Simulation summary

monoclinic Sc$_6$GaY$_3$N$_{10}$ [Pm] / TPSS (remark: doubtful: it includes the strain energy of another functional's geometry) / E$_{mix}$ (ref. Y$_2$Sc$_3$N$_5$ and Ga$_2$Sc$_3$N$_5$, both C2/m) 22.99 meV/atom